{"formula": "orthorhombic AgNCO", "sg": "Cmcm, #63", "case": "-0.8% (010) biaxial strain", "xc": "MACE-MPA-0+D3(BJ) (machine-learned potential)", "energy difference ΔE with respect to the unstrained lattice [meV per atom]": 0.201, "mean biaxial stress (tension positive) [GPa]": -0.268}
{"formula": "orthorhombic ordered Cd0.5Mg0.5S0.5Te0.5", "sg": "Pmm2, #25", "case": "-0.75% (100) biaxial strain", "xc": "PET-OMAD-S+D3(BJ) (machine-learned potential)", "energy difference ΔE with respect to the unstrained lattice [meV per atom]": 0.717, "mean biaxial stress (tension positive) [GPa]": -0.549}
{"formula": "InAl3Sb4", "sg": "P3m1", "case": "+3% biaxial strain in the (11-20) plane, other dimensions held", "xc": "r2SCAN+D3(BJ)", "energy difference ΔE with respect to the unstrained lattice [meV per atom]": 21.24, "mean biaxial stress (tension positive) [GPa]": 3.498}
{"formula": "tetragonal Ga2AlPAs2", "sg": "I-4m2, #119", "case": "biaxially strained by +1.6% in the (001) plane, cell otherwise fixed", "xc": "GFN1-xTB (tight binding)", "energy difference ΔE with respect to the unstrained lattice [meV per atom]": 4.635, "mean biaxial stress (tension positive) [GPa]": 1.972}
{"formula": "rock-salt GaN", "sg": "Fm-3m", "case": "-1% biaxial strain in the (111) plane", "xc": "GFN1-xTB (tight binding)", "energy difference ΔE with respect to the unstrained lattice [meV per atom]": 1.579, "mean biaxial stress (tension positive) [GPa]": -2.352}
{"formula": "monoclinic CaNb2O6", "sg": "C2/m, #12", "case": "+0.5% (001) biaxial strain", "xc": "BEEF-vdW", "energy difference ΔE with respect to the unstrained lattice [meV per atom]": 0.338, "mean biaxial stress (tension positive) [GPa]": 0.968}
{"formula": "cubic ordered Sc0.75Al0.25N", "sg": "Pm-3m, #221", "case": "+3% (001) biaxial strain", "xc": "PET-OMat-S (machine-learned potential)", "energy difference ΔE with respect to the unstrained lattice [meV per atom]": 23.06, "mean biaxial stress (tension positive) [GPa]": 10.53}
{"formula": "akimotoite (MgSiO3)", "sg": "R-3, #148", "case": "uniaxial strain ε = +0.75% along [1-100]", "xc": "PET-MAD-S 1.6 (machine-learned potential)", "energy difference ΔE with respect to the unstrained lattice [meV per atom]": 0.584, "axial stress under uniaxial loading (tensile positive) [GPa]": 2.841}
{"formula": "monoclinic ordered MgSiP0.5Sb0.5As", "sg": "C2, #5", "case": "+1.5% (001) biaxial strain", "xc": "MACE-MPA-0 (machine-learned potential)", "energy difference ΔE with respect to the unstrained lattice [meV per atom]": 3.334, "mean biaxial stress (tension positive) [GPa]": 1.433}
{"formula": "2H-WS2", "sg": "P63/mmc, #194", "case": "uniaxial strain ε = +1% along [11-20]", "xc": "PET-OMAD-S+D3(BJ) (machine-learned potential)", "energy difference ΔE with respect to the unstrained lattice [meV per atom]": 1.232, "axial stress under uniaxial loading (tensile positive) [GPa]": 2.371}
{"formula": "Ba2Bi2O2S3", "sg": "C2/m", "case": "-2.25% biaxial strain in the (100) plane, other dimensions held", "xc": "optB88-vdW", "energy difference ΔE with respect to the unstrained lattice [meV per atom]": 8.626, "mean biaxial stress (tension positive) [GPa]": -2.529}
{"formula": "scheelite-type BaWO4", "sg": "I41/a", "case": "+2.4% shear strain between [110] and [001]", "xc": "PET-OMat-S (machine-learned potential)", "energy difference ΔE with respect to the unstrained lattice [meV per atom]": 0.763, "shear stress component [GPa]": 0.564}
{"formula": "orthorhombic ordered Ta3Te1.5S0.5", "sg": "Amm2, #38", "case": "-3% [010] uniaxial strain, lateral dimensions fixed", "xc": "r2SCAN+D3(BJ)", "remark": "doubtful", "energy difference ΔE with respect to the unstrained lattice [meV per atom]": 14.82}
{"formula": "trigonal HfSnS4", "sg": "P3m1, #156", "case": "+4.5% [1-100] uniaxial strain, lateral dimensions fixed", "xc": "rVV10", "energy difference ΔE with respect to the unstrained lattice [meV per atom]": 17.24, "axial stress under uniaxial loading (tensile positive) [GPa]": 5.030}
{"formula": "trigonal Sn3Pb3Si2", "sg": "P3m1, #156", "case": "biaxially strained by +1% in the (0001) plane, cell otherwise fixed", "xc": "PET-OMat-S (machine-learned potential)", "energy difference ΔE with respect to the unstrained lattice [meV per atom]": 1.685, "mean biaxial stress (tension positive) [GPa]": 0.775}
{"formula": "orthorhombic YSF", "sg": "Pnma, #62", "case": "biaxially strained by -3% in the (001) plane, cell otherwise fixed", "xc": "PET-MAD-S 1.6 (machine-learned potential)", "energy difference ΔE with respect to the unstrained lattice [meV per atom]": 16.02, "mean biaxial stress (tension positive) [GPa]": -4.449}